Simulation summary

Calculations on rhombohedral MgSn2P2 [R-3m] with PBEsol yield a DOS within ~0.2 eV of EF of 0.271 states/eV per atom, a VRH shear modulus G of 31.18 GPa, a Young's modulus E in the Hill approximation of 79.46 GPa, a second-order elastic constant C11 of 107.5 GPa, a second-order elastic constant C12 of 44.85 GPa and a second-order elastic constant C13 of 37.72 GPa.

Calculations on trigonal Hf2TiW3C2 [P3m1] (+2.25% biaxial strain in the (0001) plane, other dimensions held) with r²SCAN yield a ⟨dNN⟩ of 2.381 angstrom, a shortest W–X distance (X in the first shell) of 2.145 angstrom and a maximum distance from W to its first-shell neighbors of 2.158 angstrom.

Calculations on hexagonal Zr4ZnC2Bi [P-6m2] with MACE-MPA-0 (machine-learned potential) yield a VRH shear modulus G of 55.63 GPa, a Young's modulus E in the Hill approximation of 142.4 GPa, a second-order elastic constant C11 of 209.7 GPa, a second-order elastic constant C12 of 88.95 GPa, a second-order elastic constant C13 of 61.35 GPa and a second-order elastic constant C33 of 148.6 GPa.

With r²SCAN, we obtain for rhombohedral Na4CdAs2 [R-3m] a calculated smallest direct gap of 1.003 eV.

Calculations on LaGaAsBi [C2221] with PET-MAD-S 1.6 (machine-learned potential) yield a mean atomic volume of 26.7 Å³/atom.

With PBEsol, we obtain for orthorhombic Mn4SSe2Te [Pmm2] (at 2 GPa) a DOS within ~0.2 eV of EF of 0.697 states/eV per atom, a DOS spin polarization near EF of -32.00 % and a max. atomic spin moment ms of 4.116 Bohr magnetons.

With LDA, we obtain for tetragonal YFeB [P4/nmm] (remark: doubtful) a ΔHf of -0.47 eV/atom.

With r²SCAN, we obtain for orthorhombic Cs4Sr2Cl4IBr3 [Amm2] a strong-absorption onset (α = 10 μm⁻¹) of 5.850 eV and an index of refraction at 193 nm of 2.166.